zinc blende GaN with Li on 4.17% of the cation sites and Hf on 8.33% of the cation sites, stress-free, one quasi-random Ga42Hf4Li2N48 cell by r2SCAN+rVV10 => effective number of nearest neighbors of Ga 3.9, average length of bonds to Ga 1.947 angstrom, effective number of nearest neighbors of Li 4.0, average length of bonds to Li 2.042 angstrom, effective number of nearest neighbors of Hf 4.0, average length of bonds to Hf 2.035 angstrom
zinc blende GaN with Be on 4.17% of the cation sites and Hf on 4.17% of the cation sites, stress-free, one quasi-random Ga44Be2Hf2N48 cell by r2SCAN+rVV10 => effective number of nearest neighbors of Ga 4.0, average length of bonds to Ga 1.945 angstrom, effective number of nearest neighbors of Hf 4.0, average length of bonds to Hf 2.031 angstrom, effective number of nearest neighbors of Be 4.0, average length of bonds to Be 1.824 angstrom
Ca+Sn co-substituted rocksalt GaN (cation-site fractions: 12.5% Ca, 12.5% Sn), fully relaxed, single Ga$_{36}$Ca$_6$Sn$_6$N$_{48}$ SQS by r2SCAN+rVV10 => effective number of nearest neighbors of Ga 4.5, average length of bonds to Ga 2.042 angstrom, effective number of nearest neighbors of Sn 5.8, average length of bonds to Sn 2.201 angstrom, effective number of nearest neighbors of Ca 5.7, average length of bonds to Ca 2.389 angstrom